When the reaction [C6H5N]H* + Hf(NMe2)4 → [C6H5N]Hf(NMe2)3* + HNMe2 (Hf(NMe2)4 = tetrakis(dimethylamido)hafnium) at a full inhibitor layer of aniline (bound by aniline → C6H6N* + ½ H2; 3.3 per nm²) on bare ruthenium(10-10) (0.92 nm² of surface per supercell) is calculated with optB88-vdW//r²SCAN+rVV10 (remark: not checked against measurements; crowded by its periodic images; its electronic state is in doubt; r2SCAN+rVV10's magnetism here may be an artefact), the activation barrier from the adsorbed state is 1.50 eV.
When the reaction [C6H6N]* + InMe3 → Me* + [C6H6N]InMe2 (InMe3 = trimethylindium) at a full inhibitor layer of aniline (bound by aniline + OH* → C6H6N* + H2O; 4.2 per nm²) on a-HfO2 slab with 6.7 surface OH per nm² (surface cell area 1.19 nm², p = 10 Pa) is calculated with transition-state theory on r²SCAN+rVV10 (remark: not checked against measurements; one patch of a glass that a learned potential made; with estimated vibrations), the log₁₀ of the net reaction rate per surface site (s⁻¹) at 150 °C, side reactions ignored is -16.3, the log₁₀ of the net reaction rate per surface site (s⁻¹) at 250 °C, side reactions ignored is -13.8 and the log₁₀ of the net reaction rate per surface site (s⁻¹) at 350 °C, side reactions ignored is -12.1.
When bis(ethylcyclopentadienyl)ruthenium adsorbed on a full inhibitor layer of phenylphosphonic acid (bound by PhPO3H2 → PC6H6O3* + ½ H2; 4.5 per nm²), less one molecule per cell, on TiN(100) (clean surface) (1.78 nm² of surface per supercell) is calculated with transition-state theory on rev-vdW-DF2//r²SCAN+rVV10 (remark: not checked against measurements; with estimated vibrations), the log10 of the rate coefficient for molecular desorption in s⁻¹ at 150 °C is 12.2.
We ran r²SCAN+rVV10 on the reaction Ru(EtCp)2 → Ru(EtCp)* + EtCp* (Ru(EtCp)2 = bis(ethylcyclopentadienyl)ruthenium) at a full inhibitor layer of aniline (bound by aniline → C6H6N* + H*; 2.7 per nm²), less one molecule per cell, on amorphous Al2O3 with no terminating surface groups (1.11 nm² of surface per supercell) (remark: not checked against measurements; an unconfirmed saddle; crowded by its periodic images; one patch of a glass that a learned potential made) and found that its activation barrier from the adsorbed state is 4.24 eV.
When the reaction Ru(C5H5)Et(CO)* + H2 → RuH(C5H5)(CO)* + C2H6 on AlN(0001), with NH2 on three in four of the top Al atoms and NH3 on the rest, carrying the product of RuCpEt(CO)2 → Ru(C5H5)Et(CO)* + CO (surface cell area 1.00 nm², p = 10 Pa) is calculated with transition-state theory on r²SCAN+rVV10 (remark: not checked against measurements; a higher saddle may lie on the way; the polar slab has an unscreened field; the precursor's own reaction is doubtful), the log10 of the prefactor of the reaction from the adsorbed state in s⁻¹ at 250 °C is 10.3.
We ran r²SCAN+rVV10 on the reaction O-H* + MoCl5 → O-MoCl4* + HCl at a full inhibitor layer of acetic acid (bound by AcOH + OH* → C2H3O2* + H2O; 3.4 per nm²) on amorphous WO3 surface bearing 4.1 OH groups per square nanometer, a model of the native oxide on W metal (1.46 nm² of surface per supercell) (remark: an unconfirmed saddle; may be too low, as electrons probably enter the slab's coarsely sampled conduction band; one patch of a glass that a learned potential made) and found that its atoms-in-molecules (AIM) charge of the reacting O atom at the transition state is -1.02 e, its atoms-in-molecules (AIM) charge of the reacting H atom at the transition state is 0.51 e, its atoms-in-molecules (AIM) charge of the reacting Mo atom at the transition state is 2.22 e and its atoms-in-molecules (AIM) charge of the reacting Cl atom at the transition state is -0.50 e.
When the initial uptake of bis(ethylcyclopentadienyl)ruthenium with no inhibitor on bare Ru(0001) versus hydroxylated rutile SnO2(110), with 4.7 terminal OH and 4.7 bridging OH per nm² (P_prec = 10 Pa) is calculated with transition-state theory on r²SCAN+rVV10 (no better than guessing on published processes) (remark: this method missed its lab check on sticking probabilities; first steps on ideal surfaces, not a film's selectivity; this approach missed its lab check on selectivity; uptake on Ru(0001) may be too high), the decadic logarithm of the uptake rate ratio r(Ru(0001))/r(SnO2) at 150 °C is 19.2, the decadic logarithm of the uptake rate ratio r(Ru(0001))/r(SnO2) at 250 °C is 16.3 and the decadic logarithm of the uptake rate ratio r(Ru(0001))/r(SnO2) at 350 °C is 14.3.
When the reaction AlHMe2 → AlC2H6* + H* (AlHMe2 = hydridodimethylaluminium) on a-SiO2 slab with 4.1 surface OH per nm² (1.45 nm² of surface per supercell) is calculated with HSE06-D3(BJ)//r²SCAN+rVV10 (remark: r2SCAN+rVV10 missed its lab check on barriers; one patch of a glass that a learned potential made; the slab has a lower form), the activation barrier from the adsorbed state is 1.17 eV and the apparent barrier (transition state vs. separated reactants) is -0.20 eV.
We ran transition-state theory on rev-vdW-DF2//r²SCAN+rVV10 on the reaction [C6H6N]* + MoCl5 → Cl* + [C6H6N]MoCl4* at a full inhibitor layer of aniline (bound by aniline → C6H6N* + ½ H2; 3.9 per nm²) on bare Cu(100) (1.01 nm² cell, gas at 10 Pa) (remark: not checked against measurements; from a constrained structure, not a true saddle; the adsorbed precursor is ionized, so this holds only at about one per cell; the top may be a constrained point on the way into the layer; with estimated vibrations) and found that its log₁₀ of the net reaction rate per surface site (s⁻¹) at 250 °C, side reactions ignored is -9.5, its log₁₀ of the net reaction rate per surface site (s⁻¹) at 400 °C, side reactions ignored is -7.4 and its log₁₀ of the net reaction rate per surface site (s⁻¹) at 550 °C, side reactions ignored is -6.1.
We ran transition-state theory on HSE06-D3(BJ)//r²SCAN+rVV10 on the reaction N-H* + Ru(tmm)(CO)3 → N-Ru(CO)3(tmm·H)* (Ru(tmm)(CO)3 = tricarbonyl(trimethylenemethane)ruthenium) at a full inhibitor layer of pinacolborane (bound by HBpin + H* → BC6H12O2* + H2; 1.7 per nm²), less one molecule per cell, on amorphous Si3N4 with 4.3 NH2 and 4.3 NH per nm² (1.16 nm² cell, gas at 10 Pa) (remark: not checked against measurements; its edge-sharing tetrahedra may be unusually reactive; one patch of a glass that a learned potential made; the product can fall back, so it assumes a further step that takes 1 s; the slab has a lower form; with estimated vibrations) and found that its log₁₀ of the net reaction rate per surface site (s⁻¹) at 150 °C, side reactions ignored is -12.0, its log₁₀ of the net reaction rate per surface site (s⁻¹) at 250 °C, side reactions ignored is -12.3 and its log₁₀ of the net reaction rate per surface site (s⁻¹) at 350 °C, side reactions ignored is -12.5.
We ran transition-state theory on rev-vdW-DF2//r²SCAN+rVV10 on the reaction O-H* + Ru(EtCp)2 → O-Ru(EtCp)* + EtCpH (Ru(EtCp)2 = bis(ethylcyclopentadienyl)ruthenium) at a full inhibitor layer of ethanol (bound by EtOH + OH* → C2H5O* + H2O; 3.4 per nm²), less one molecule per cell, on amorphous MoO3 with 4.1 OH per nm² (a model of molybdenum's native oxide) (1.46 nm² cell, gas at 10 Pa) (remark: not checked against measurements; a structure isn't fully relaxed; from a constrained structure, not a true saddle; one patch of a glass that a learned potential made; the adsorbed precursor is ionized, so this holds only at about one per cell; with estimated vibrations) and found that its log₁₀ of the net reaction rate per surface site (s⁻¹) at 150 °C, side reactions ignored is -10.9, its log₁₀ of the net reaction rate per surface site (s⁻¹) at 250 °C, side reactions ignored is -9.1 and its log₁₀ of the net reaction rate per surface site (s⁻¹) at 350 °C, side reactions ignored is -7.8.
When the reaction Ru(dmbd)(CO)2* + H2 → RuH(CO)2(dmbd·H)* on hydroxylated monoclinic ZrO2(-111), with 4.5 bridging OH per nm², carrying the product of Ru(dmbd)(CO)3 → Ru(dmbd)(CO)2* + CO (1.33 nm² of surface per supercell) is calculated with rev-vdW-DF2//r²SCAN+rVV10 (remark: not checked against measurements; an unconfirmed saddle), the activation barrier from the adsorbed state is 1.30 eV and the apparent barrier (transition state vs. separated reactants) is 1.14 eV.
When the initial uptake of RuO4 with no inhibitor on bare Ru(0001) versus hydroxylated hexagonal La2O3(0001), with 10.0 OH per nm² (P_prec = 10 Pa) is calculated with transition-state theory on optB88-vdW//r²SCAN+rVV10 (no better than guessing on published processes) (remark: r2SCAN+rVV10 missed its lab check on sticking probabilities; first steps on ideal surfaces, not a film's selectivity; the limits are for a further step that takes 1 s or no time; the slab has a lower form; this approach missed its lab check on selectivity; uptake on Ru(0001) may be too high), the lower bound on log10 of the ratio of uptake rates, Ru(0001) to La2O3, at 150 °C is 0.1, the lower bound on log10 of the ratio of uptake rates, Ru(0001) to La2O3, at 250 °C is 0.5, the lower bound on log10 of the ratio of uptake rates, Ru(0001) to La2O3, at 350 °C is 1.1, the upper end of the range of log10(rate on Ru(0001) / rate on La2O3) for uptake at 150 °C is 8.5, the upper end of the range of log10(rate on Ru(0001) / rate on La2O3) for uptake at 250 °C is 10.2 and the upper end of the range of log10(rate on Ru(0001) / rate on La2O3) for uptake at 350 °C is 11.4.
We ran optB88-vdW//r²SCAN+rVV10 on MoF6 adsorbed on a full inhibitor layer of butanal (bound by butanal → C4H7O* + ½ H2; 5.9 per nm²) on bare molybdenum(110) (1.54 nm² of surface per supercell) (remark: not checked against measurements; the adsorbed precursor is ionized, so this holds only at about one per cell) and found that its E_ads of the molecule (negative = bound) is -1.57 eV.
We ran transition-state theory on optB88-vdW//r²SCAN+rVV10 on the reaction N-H* + MoCl5 → N-MoCl4* + HCl on Si(100)-2×1 fully covered by H–Si–Si–NH2 dimers with the same orientation along the row (surface cell area 1.18 nm², p = 10 Pa) (remark: not checked against measurements; other bonds change too; the adsorbed by-product has given its proton to another atom) and found that its Arrhenius-form activation energy for release of the gaseous product from the surface at 250 °C is 0.58 eV and its 250 °C desorption rate constant of the gaseous product, as log10(k/s⁻¹) is 10.8.
When the reaction O-H* + RuCpEt(CO)2 → O-Ru(C5H5)(CO)2* + C2H6 (RuCpEt(CO)2 = dicarbonyl(cyclopentadienyl)(ethyl)ruthenium) on wurtzite-structure (B4) CoO(0001) with 5.7 bridging OH per nm², standing in for the native oxide of cobalt (1.40 nm² of surface per supercell) is calculated with rev-vdW-DF2//r²SCAN+rVV10 (remark: r2SCAN+rVV10 missed its lab check on barriers; this method nearly closes the oxide's gap), the activation barrier from the adsorbed state is 1.63 eV and the apparent barrier (transition state vs. separated reactants) is 1.10 eV.
When the reaction Ru(EtCp)* + H2 → RuH* + EtCpH on amorphous Ta2O5 carrying chemisorbed O-Ru(EtCp)* (from Ru(EtCp)(NC4H4) + O-H*, pyrrole eliminated), 4.7 OH per nm² (surface cell area 1.27 nm², p = 10 Pa) is calculated with transition-state theory on r²SCAN+rVV10 (remark: not checked against measurements; one patch of a glass that a learned potential made; the slab has a lower form), the Arrhenius-form activation energy for release of the gaseous product from the surface at 250 °C is 1.99 eV, the lg(A/s⁻¹), desorption of the gaseous product, T = 250 °C is 18.8 and the 250 °C desorption rate constant of the gaseous product, as log10(k/s⁻¹) is -0.3.
We ran transition-state theory on ωB97M-V//r²SCAN+rVV10 on Mo(CO)6 adsorbed on GaN(0001) with 75% of the surface Ga atoms bearing OH and 25% bearing H2O (1.05 nm² of surface per supercell) (remark: not checked against measurements; the polar slab has an unscreened field; the slab has a lower form) and found that its log10 of the rate coefficient for molecular desorption in s⁻¹ at 150 °C is 12.8.
When the reaction HfCp(NMe2)3 → C11H22HfN3* + H* (by C-H scission; HfCp(NMe2)3 = (cyclopentadienyl)tris(dimethylamido)hafnium) on bare WC(0001), ending in W (0.88 nm² cell, gas at 10 Pa) is calculated with transition-state theory on r²SCAN+rVV10 (remark: this method missed its lab check on sticking probabilities; crowded by its periodic images), the log₁₀ of the net reaction rate per surface site (s⁻¹) at 150 °C, side reactions ignored is 4.1, the log₁₀ of the net reaction rate per surface site (s⁻¹) at 250 °C, side reactions ignored is 4.1, the log₁₀ of the net reaction rate per surface site (s⁻¹) at 350 °C, side reactions ignored is 4.0 and the log₁₀ of the net reaction rate per surface site (s⁻¹) at 450 °C, side reactions ignored is 4.0.
We ran r²SCAN+rVV10 on the reaction O-H* + Ru(EtCp)2 → O-Ru(EtCp)* + EtCpH (Ru(EtCp)2 = bis(ethylcyclopentadienyl)ruthenium) at a full inhibitor layer of butylphosphonic acid (bound by BuPO3H2 + OH* → PC4H10O3* + H2O; 3.8 per nm²), less one molecule per cell, on Ru(0001) surface covered by disordered RuO2 with 3.8 OH/nm² (Ru native-oxide model) (1.57 nm² of surface per supercell) (remark: not checked against measurements; from a constrained structure, not a true saddle; its electronic state is in doubt; one patch of a glass that a learned potential made; the reference layer relaxed to a lower form) and found that its apparent barrier (transition state vs. separated reactants) is 4.64 eV and its ΔETS, inhibited minus uninhibited surface, each at its best site is 4.36 eV.
When the reaction C5H14NSi* → CH3* + C4H11NSi* at a full inhibitor layer of (dimethylamino)trimethylsilane (bound by SiMe3(NMe2) → SiC5H14N* + ½ H2; 2.0 per nm²) on bare cobalt(0001) (1.47 nm² of surface per supercell) is calculated with r²SCAN+rVV10 (remark: this method missed its lab check on layers' densities and losses), the energy barrier to reaction is 1.04 eV.
When the reaction [C2H3O2]* + WF6 → F* + [C2H3O2]WF5* at a full inhibitor layer of acetic acid (bound by AcOH → C2H3O2* + ½ H2; 7.4 per nm²) on bare tungsten(110) (1.48 nm² of surface per supercell) is calculated with r²SCAN+rVV10 (remark: its electronic state is in doubt), the dTS(W–O), reacting atoms is 1.98 angstrom, the d_short(W-F) of the reacting pairs at the TS is 2.19 angstrom and the longer reacting W-F distance at the transition state is 3.77 angstrom.